Q: What does DFT-PBEsol give for the point defect Ag_Cu in Mo6IrCu in Pm-3 (sublattice concentration 1/4)?
A: The energy of substitution is 0.89 eV.

Q: What does SCAN+rVV10 give for HfZrSn2S8 in P2/m?
A: The calculated largest energy gap near the Fermi level is 0.276 eV and the calculated highest occupied to lowest unoccupied eigenvalue gap is 0.276 eV.

Q: What does MS1 give for a (100)-oriented surface of Ti4Mo in I4/m (film thickness 3.6 Å)?
A: The density of states N(E) averaged over approximately EF ± 0.2 eV is 1.958 states/eV per atom.

Task: estimate the BLYP result for Hf substituting for Ca in Ca2Zn3InGa4 in C222 (1 in 6).
Answer: density of states N(E) averaged over approximately EF ± 0.4 eV 0.279 states/eV per atom